According to harmonic transition-state theory on rev-vdW-DF2, the reaction Rh(EtCp)(CO)2* → Rh(CO)2* + (EtCp)* on Rh(111) precovered with 1.3 (EtCp) per nm² (cell cross-section 1.57 nm^2) (remark: this method missed its lab check on clean surfaces' barriers; only an estimate, as no saddle converged; may be too fast, as any rise to the separated fragments isn't counted) has a base-10 logarithm of the forward reaction rate constant in s⁻¹ at 200 °C of 2.7, a base-10 logarithm of the forward reaction rate constant in s⁻¹ at 300 °C of 4.4, a base-10 logarithm of the forward reaction rate constant in s⁻¹ at 400 °C of 5.6 and a log10(reaction probability per collision from the gas) at 300 °C, site blocking by the layer ignored of 0.0.
According to harmonic transition-state theory on r2SCAN+rVV10//rev-vdW-DF2, the surface step Al(CH3)2I* → Al(CH3)I* + CH3* on aluminum/copper-terminated η2-CuAl(001), cell axes b < c < a (remark: the same calculation in rev-vdW-DF2 missed its lab check on barriers) has a base-10 logarithm of the forward reaction rate constant in s⁻¹ at 200 °C of 10.1, a base-10 logarithm of the forward reaction rate constant in s⁻¹ at 300 °C of 10.6, a base-10 logarithm of the forward reaction rate constant in s⁻¹ at 400 °C of 11.0, a log10(k_rev/s⁻¹) at 300 °C, per site at unit coverages of 10.2 and a log10 of the reactive sticking coefficient at 300 °C of 0.0.
According to harmonic transition-state theory on rev-vdW-DF2, the reaction SiH3CH3* → SiH2CH3* + H* on Ni/Si-terminated NiSi(111) precovered with 1.9 acac per nm² (1.54 nm² cell, acac: acetylacetonate) (remark: this method missed its lab check on clean surfaces' barriers) has a base-10 logarithm of the forward reaction rate constant in s⁻¹ at 200 °C of 9.8, a base-10 logarithm of the forward reaction rate constant in s⁻¹ at 300 °C of 10.1, a base-10 logarithm of the forward reaction rate constant in s⁻¹ at 400 °C of 10.3, a log10(k_rev/s⁻¹) at 300 °C, per site at unit coverages of 2.5 and a log10(reaction probability per collision from the gas) at 300 °C, site blocking by the layer ignored of -2.0.
At the harmonic transition-state theory on optB88-vdW//rev-vdW-DF2 level, the reaction SiBr* + H* → HBr* + Si* on Si/Ti-terminated C54-TiSi2(131) (axes a < b < c) (remark: the same calculation in rev-vdW-DF2 missed its lab check on barriers; a lower minimum lies just before the saddle; the saddle is mainly another motion than the bond's breaking) shows a log10 k_fwd (s⁻¹ per site, unit coverages) at 200 °C of 9.3, a log10 k_fwd (s⁻¹ per site, unit coverages) at 300 °C of 10.1 and a log10 k_fwd (s⁻¹ per site, unit coverages) at 400 °C of 10.6.